DFT results

Crystal, Symmetry, Theory, Result
RhPdP, P4/nmm, r2SCAN meta-GGA, rhodium electric field gradient (Vzz) 0.22 ×10²¹ V/m²; EFG asymmetry parameter η at the Rh site 0.00; phosphorus electric field gradient (Vzz) -3.98 ×10²¹ V/m²; EFG asymmetry parameter η at the P site 0.00
Mg₂PBr, R3̄m, r2SCAN shifted to the HSE06 gap, ordinary refractive index at 589 nm 2.61; refractive index for 589 nm light polarised parallel to the c-axis 2.51